Simulation summary

r²SCAN+rVV10 run on In2SnTe(101) surface (I-42d), terminated by a half layer of In, with Sn beneath and, on the other side, terminated by a half layer of In, with Te beneath finished: mean surface excess energy per unit area = 0.55 J/m², azimuthally averaged mean surface stress (tensile > 0) = 0.8 N/m
r2SCAN meta-GGA run on Cr2ZrTaO8 (Cmmm), (100) surface, ending in 2 O over Cr2ZrTaO4 finished: work function φ = 5.46 eV
HSE06 hybrid DFT run on chalcopyrite AlCuSe2, point defect Cu_i (remark: further charges may be stable) finished: transition level (-/+) above E_v = 2.09 eV, transition level (-/+) below E_c = 0.19 eV
r²SCAN with HSE06 band edges run on Mg2O7Te2 (Cm), point defect v_O, site 4b at 0.39 0.19 0.68 (remark: further charges may be stable; From another starting structure this defect rearranged the whole cell, so a lower form exists, its energies are upper limits, and its levels may be wrong) finished: FWHM at 300 K of the luminescence from electron capture by a centre of charge +2 = 0.70 eV
r2SCAN meta-GGA run on CaCuF4 (I4/mcm), (100) surface, ending in 2 F over CaCu finished: offset of occupied surface levels above the VB edge = 0.20 eV, direction-averaged surface stress (tensile positive) = 0.3 N/m
r²SCAN+U run on Mn4O12Sr7(010) surface (P2_1/c), O-terminated, with O, SrMn and O beneath finished: surface energy = 1.75 J/m²
r2SCAN meta-GGA run on F4KMoNaO2(001) surface (P4/nmm), O-terminated, with Na beneath finished: outward shift δz of outer O atoms with respect to mid-slab = 0.01 Å
r²SCAN+rVV10 run on Au2SnTe2 (R-3m) finished: center-to-center distance between adjacent layers in the bulk = 7.42 Å, shortest interlayer contact = 3.88 Å
r2SCAN meta-GGA run on CuInSeS (Cc), (010) surface, ending in CuS over In finished: outward shift δz of outer S atoms with respect to mid-slab = -0.07 Å, outward shift δz of outer Cu atoms with respect to mid-slab = -0.69 Å
HSE06 hybrid DFT run on MnPtSe4 (P2/m) finished: calculated 1L band gap = 0.85 eV
RPA+ on r²SCAN's orbitals run on C, Si_i diffusion, diamond-cubic, q = 0, unpaired electrons: 2 (remark: If the spin changes on the way, to 0 unpaired electrons, the barrier in r2SCAN could be as low as 4.75 eV; If the spin changes on the way, to 0 unpaired electrons, the barrier in HSE06 could be as low as 4.83 eV, or lower if opposite spins part; The program warned of lost_moment) finished: migration energy barrier for 3D percolation = 6.91 eV
r²SCAN+rVV10 run on AlCu2GaTe4(103) surface (I-42m), terminated by a half layer of Cu, with Te and Ga beneath, from the bulk band edges finished: IP = 4.68 eV